r2SCAN+U predicts that monoclinic Li₅Mn₁₁O₂₄ in C2/m has a shear modulus of elasticity of 52 GPa and a Young's modulus of elasticity of 130 GPa.
r²SCAN predicts that double perovskite Ca₂AlNbO₆ has a shear modulus of elasticity of 110 GPa and a Young's modulus of elasticity of 277 GPa.
r2SCAN+rVV10 gives ZnSi2CN2 in P63mc a shear modulus of elasticity of 149 GPa and a Young's modulus of elasticity of 364 GPa.
r2SCAN+U+rVV10 gives monoclinic Cu₂Mg₁₃O₁₆ in C2/m a shear modulus of elasticity of 96 GPa and a Young's modulus of elasticity of 235 GPa.
r²SCAN gives cubic NiPtAl₂ in Fm3̄m a shear modulus of elasticity of 54 GPa and a Young's modulus of elasticity of 148 GPa.
r2SCAN+rVV10 gives monoclinic Rb₄NaCuO₃ in C2/m a shear modulus of elasticity of 9 GPa and a Young's modulus of elasticity of 24 GPa.
r²SCAN predicts that Ir8Zn4GaSi3 in P1 has a shear modulus of elasticity of 90 GPa and a Young's modulus of elasticity of 240 GPa.
r²SCAN gives rhombohedral MgV₂B₆ in R3̄m a shear modulus of elasticity of 242 GPa and a Young's modulus of elasticity of 545 GPa.